Simulation summary

[PET-OMat-S (machine-learned potential)] CeNi2P2 (space group I4/mmm), (100) biaxial strain, ε_∥ = +1.6%, ε_⊥ = 0: energy relative to the unstrained cell = 6.535 meV/atom, mean in-plane stress, positive in tension = 4.310 GPa